DFT results

We ran DFT (r2SCAN) on Na2CaHgF6 [R3] and found that its formation energy per atom is -2.90 eV per atom.